Calculated properties

HSE06 run on MgZn3SeTe3 in R3m, As substituting for Se, 1 in 4 (remark: doubtful) finished: net spin magnetization integrated over the cell = 0.250 μ_B, maximum local spin moment = 0.048 μ_B
PBEsol run on HgRbF2Br in P2_1/m, (010) surface plane, 7.3 Å thin film finished: specific surface energy = 0.14 J m-2
r2SCAN run on Ca6Sn2O in Fm-3m, (111) surface, 22.5 Å film finished: average distance from each atom to its closest neighbor = 2.637 Å, z_max − z_min of the slab's atomic positions = 19.82 Å, smallest interatomic separation = 2.400 Å
PET-MAD-S 1.6 (machine-learned potential) run on In4GeS3 in I4/mmm finished: incompressibility = 61 GPa
r2SCAN run on In3Cu in P2_1/m, (110) surface plane, 3.5 Å thin film finished: vacuum work function = 4.10 eV
HSE06 run on TlHClBr in Cm, iodine replacing chlorine, 1/8 substitution finished: lattice parameter a = 8.959 Å, b lattice parameter = 5.203 Å, unit cell dimension c = 7.350 Å, mean nearest-neighbor distance dNN of the dopant site = 1.898 Å, change in average atomic volume = 1.095 %
PBEsol run on CdNa2SiSe4 in I-4, (100) surface plane, 10.0 Å thin film finished: average distance from each atom to its closest neighbor = 2.465 Å, z_max − z_min of the slab's atomic positions = 9.717 Å, smallest interatomic separation = 2.221 Å
r2SCAN run on inverse perovskite InSc3N, zinc replacing indium, 1/7 substitution finished: lattice parameter a = 4.444 Å, average bond length at the dopant site (12 nearest neighbors) = 3.108 Å, change in average atomic volume = -0.694 %
PET-MAD-S 1.6 (machine-learned potential) run on Pd6Sb2P in P31m, neutral antimony on the palladium site (12-fold site), pure-element reservoirs, 27-atom supercell finished: formation enthalpy = 1.93 eV
PBEsol run on NbZrHf2N4 in R-3m finished: V/N = 11.3 Å3/atom
r2SCAN+rVV10 run on RhPd4Ni4 in I4/mmm, (100) surface, 7.9 Å film finished: specific surface energy = 2.24 J m-2
HSEsol run on Ni4Pd3Al in Fmmm finished: calculated VBM–CBM gap = 0.00 eV